Calculated properties

PBE predicts that Bi2HgSrBa (Ima2) (remark: doubtful: it includes the strain energy of another functional's geometry) has a formation energy referenced to the Ibam phases of Ba2HgBi2 and Sr2HgBi2 of 7.843 meV per atom.